formula  symmetry  functional  result
BiIr2O6  P-31m  DFT-r2SCAN  electron mass (in the ab plane) 7.7 m_e; electron mass (along c) 7.1 m_e
SrAu3Ga  P63/mmc  DFT-r2SCAN  electrons per atom (filled shells, Au 5d) 9.7; band centre from the Fermi level (filled shells, Au 5d) -4.77 eV; electrons per atom (filled shells, Ga 4s) 1.3; band centre from the Fermi level (filled shells, Ga 4s) -6.82 eV; electrons per atom (filled shells, Ga 4p) 2.5; band centre from the Fermi level (filled shells, Ga 4p) -3.89 eV
Pt2RhIn  I4/mmm  DFT-r2SCAN  site moments (Pt) 0.28 μB; site moments (Rh) 0.86 μB
Ra2PbF6  Immm  DFT-r2SCAN  mean electron mass 0.98 electron masses
Zr2Co3Ga4  Fmmm  DFT-r2SCAN  elastic constant (C44) 90.9 GPa; elastic constant (C55) 16.5 GPa; elastic constant (C66) 80.2 GPa
C7H2F4N2O  P21/c  r²SCAN+rVV10  mean electron mass 0.73 electron masses
LiLa3SnS7  P63  DFT-r2SCAN  volume 23.5 Å³ per atom
WFe2B  Cmcm  DFT-r2SCAN  shear modulus 158 GPa; Young's modulus 394 GPa; Poisson ratio 0.25; density 12 g/cm³; hydrostatic bulk modulus 257 GPa; universal anisotropy index 0.37
Na3VBr6  C2  r²SCAN+U+rVV10  mean spins with what they induce (V) 2 μB
IrAgB  Fdd2  DFT-r2SCAN  elastic constant (C11) 277 GPa; elastic constant (C12) 152 GPa; elastic constant (C13) 182 GPa; elastic constant (C22) 353 GPa; elastic constant (C23) 133 GPa; elastic constant (C33) 326 GPa
Mg30CrVO32  P4/mmm  DFT-HSE06  calculated band gap 2.85 eV
orthorhombic ZnSnN2  Pna21  DFT-r2SCAN  energy of formation -0.09 eV per atom
Mg3Mo2O8(SeO3)  P-1  DFT-r2SCAN  electron mass (at 22° from [1−10]) 5.0 m_e; electron mass (at 13° from [10−1]) 6.8 m_e; electron mass (at 9° from [110]) 20 m_e
AlCrF6  R-3  r²SCAN+U  electron density of states mass 6.0 m_e; effective density of conduction states at 300 K 3.7e+20 per cm³; distance to the next conduction band of its spin 0.17 eV; distance to the conduction bottom of the other spin 1.04 eV; hole mass 6.2 m_e; hole density of states mass 7.6 m_e
Mn(NH2)2F2  C2/m  r²SCAN+rVV10  quadrupole coupling size (N) 1.26 MHz; highest NQR line (N) 1.20 MHz; field gradient Vzz (F) 11.8 ×10²¹ V/m²; field gradient's asymmetry (F) 0.01
La2AuZnGe2  Pmm2  DFT-r2SCAN  plasma frequency 2.59 eV; rms Fermi velocity 3.42 ×10⁵ m/s; resistivity times mean free path 27.3 ×10⁻¹⁶ Ω m²; lowest plasma frequency 2.28 eV; highest plasma frequency 2.81 eV; resistivity times mean free path along best axis 20.1 ×10⁻¹⁶ Ω m²
ZrTaCo  Fddd  DFT-r2SCAN  unscreened plasma energy of free electrons 2.21 eV; least unscreened plasma energy over polarisations 2.03 eV; lowest plasmon 18.56 eV; plasmonic quality −ε1/ε2 at 633 nm 0.24; sunlight absorbed by an opaque piece 36 %; daylight through a 10 nm film 21 %
BaNbO2N  P4/mmm  DFT-r2SCAN  mean electron mass 0.48 electron masses
CuAu8Al2  P-1  DFT-r2SCAN  states at the Fermi level 0.26 per eV per atom
La4RhPd2  Cm  DFT-r2SCAN  energy of formation -0.69 eV per atom
PtBe12  I4/mmm  DFT-r2SCAN  mean Bader basin volume (Pt) 24.5 Å³; mean Bader basin volume (Be) 3.1 Å³
K2Na2US4  C2/m  r²SCAN+rVV10  energy of formation -1.54 eV per atom
C15H16O2S2  P-1  r²SCAN+rVV10  mean Bader charge (C) 0.09 e; mean Bader charge (H) 0.05 e; mean Bader charge (O) -1.16 e; mean Bader charge (S) 0.09 e
MgNb4O10  P1  DFT-r2SCAN  elastic constant (C11) 275 GPa; elastic constant (C12) 123 GPa; elastic constant (C13) 115 GPa; elastic constant (C22) 278 GPa; elastic constant (C23) 99.1 GPa; elastic constant (C33) 243 GPa